Calculated properties

With TM, we obtain for an Y_Ce center in CeMnNi4 [F-43m, No. 216] (substitution level 1/4) (remark: doubtful: it includes the strain energy of another functional's geometry) an energy of substitution of 0.00 eV.

With AM05, we obtain for an Ag_Mg center in KMgTlSiTe4 [I222, No. 23] (substitution level 1/4) (remark: doubtful: it includes the strain energy of another functional's geometry) an energy of substitution of 2.13 eV.

Calculations on a Sr_Mg center in MgW2O6 [Pmn2_1, No. 31] (substitution level 1/4) with GGA-PBEsol (remark: doubtful: this method may have relaxed the cell to another structure than the given one) yield an energy of substitution of -1.34 eV.

Calculations on a Pb_Sn center in AgSn2Sb [R-3m, No. 166] (substitution level 1/14) with r2SCAN+SOC (remark: doubtful: it includes the strain energy of another functional's geometry) yield an energy of substitution of -0.05 eV.

With DFT-LDA, we obtain for a N_S center in MoSTe [P6_3mc, No. 186] (substitution level 1/8) (remark: doubtful: it includes the strain energy of another functional's geometry) an energy of substitution of 1.50 eV.

Calculations on a C_N center (next to 3 Cr and 3 Nb) in Cr2NbMoN4 [P3m1, No. 156] (substitution level 1/16) with BEEF-vdW yield an energy of substitution of 0.90 eV.

Calculations on Ta substituting for Yb in YbOs2 [P63/mmc] (1 in 12) with HSE yield an energy of substitution of -0.64 eV.

With BLYP, we obtain for a Bi_Sb center in Y3SbO7 [Cmcm, No. 63] (substitution level 1/4) (remark: doubtful: it includes the strain energy of another functional's geometry) an energy of substitution of 2.71 eV.

With DFT-LDA, we obtain for an Ir_Si center in NiSi2 [Fm-3m, No. 225] (substitution level 1/16) (remark: doubtful: it includes the strain energy of another functional's geometry) an energy of substitution of 0.39 eV.

Calculations on an As_Te center (site 5 of 6) in HfMo3Se2Te6 [P3m1, No. 156] (substitution level 1/24) with HSE (remark: doubtful: it includes the strain energy of another functional's geometry) yield an energy of substitution of 1.02 eV.

With PET-OMat-S (machine-learned potential), we obtain for a Bi_Cu center in hexagonal delafossite YCuO2 (substitution level 1/8) an energy of substitution of 1.68 eV.

Calculations on a Co_Ta center in β-TaNO [P2_1/c, No. 14] (substitution level 1/8) with HSE yield an energy of substitution of 8.78 eV.

With GGA-PBEsol, we obtain for an As_Al center in double perovskite Sr2AlTaO6 (substitution level 1/4) an energy of substitution of 6.81 eV.

Calculations on a Sb_Te center in SnTe2 [Pa-3, No. 205] (substitution level 1/16) with HSE (remark: doubtful: it includes the strain energy of another functional's geometry) yield an energy of substitution of 0.21 eV.

Calculations on an Al_Hg center (next to 2 Se and 2 Te) in Hg2Zn4SeTe5 [Cm, No. 8] (substitution level 1/6) with DFT-LDA (remark: doubtful) yield an energy of substitution of -0.25 eV.

With rev-vdW-DF2, we obtain for Hf substituting for Zr (next to 4 Al, 4 Pd and 4 Zr) in Zr3Pd2Al [P4/mmm] (1 in 12) (remark: doubtful: it includes the strain energy of another functional's geometry) an energy of substitution of 0.11 eV.

With GGA-PBEsol, we obtain for a Ge_Al center (next to 2 Al, 4 B and 8 Ru) in Ru4Al3B2 [P4/mmm, No. 123] (substitution level 1/12) an energy of substitution of 2.16 eV.

With HSE06+D3(BJ), we obtain for a Cl_Te center in skippenite (Bi2Se2Te) [R-3m, No. 166] (substitution level 1/7) (remark: doubtful: it includes the strain energy of another functional's geometry) an energy of substitution of -0.45 eV.

With MS0, we obtain for Au substituting for Sn in Ag2SnSiTe4 [Fmm2] (1 in 4) (remark: doubtful: it includes the strain energy of another functional's geometry) an energy of substitution of 0.07 eV.

Calculations on a Ca_Hf center in 1T-HfTe2 [P-3m1, No. 164] (substitution level 1/9) with r2SCAN+D3(BJ) yield an energy of substitution of 0.14 eV.

Calculations on a Mg_Ag center in Ag2MnF5 [C2/c, No. 15] (substitution level 1/8) with MS0 (remark: doubtful: it includes the strain energy of another functional's geometry) yield an energy of substitution of -5.06 eV.

With r2SCAN+rVV10, we obtain for a Pb_Zn center in Cu2ZnSiSe4 [Pmn2_1, No. 31] (substitution level 1/4) an energy of substitution of 1.13 eV.

With optB88-vdW, we obtain for a Rh_Ge center in tetragonal GeO2 (substitution level 1/8) (remark: doubtful: it includes the strain energy of another functional's geometry) an energy of substitution of 2.70 eV.

Calculations on a Br_S center in Hg2STe [I-42d, No. 122] (substitution level 1/8) with r2SCAN+D3(BJ)-ATM yield an energy of substitution of -0.13 eV.

Calculations on an Al_Zn center (next to 4 Pt and 4 Zn) in ZrPtZn2 [F-43m, No. 216] (substitution level 1/16) with GGA-PBEsol yield an energy of substitution of -0.83 eV.

With DFT-LDA, we obtain for Si substituting for P in GaAl2PSb2 [Cm] (1 in 6) (remark: doubtful: it includes the strain energy of another functional's geometry) an energy of substitution of 1.72 eV.

With SevenNet-l3i5 (machine-learned potential), we obtain for Na substituting for Ca (9-fold site) in Ca5Cu2Cd [Fmmm] (1 in 20) an energy of substitution of 0.55 eV.

Calculations on Na substituting for Sr (6-fold site) in Sr3Ga2As4 [C2/c] (1 in 12) with HSE (remark: doubtful: it includes the strain energy of another functional's geometry) yield an energy of substitution of 2.23 eV.

Calculations on a C_B center in W3B2 [P4/mbm, No. 127] (substitution level 1/12) with HSE yield an energy of substitution of 2.50 eV.

With GGA-PBEsol, we obtain for a Rh_Nb center in A15 Nb3Al [Pm-3n, No. 223] (substitution level 1/24) an energy of substitution of -1.27 eV.

Calculations on a Mn_Fe center in Heusler FeCo2Ga (substitution level 1/8) with GGA-PBEsol yield an energy of substitution of -0.04 eV.

Calculations on a Ni_Cu center in CsCu4S3 [P4/mmm, No. 123] (substitution level 1/16) with PET-OMat-S (machine-learned potential) yield an energy of substitution of 0.14 eV.